Q: What does DFT-PBEsol give for PtPd2Ni3Si3 (space group #6) (+2% equibiaxial strain in (001), other strain components zero)?
A: The mean density of states in a window of roughly ±0.2 eV centred on EF is 0.259 states/eV per atom.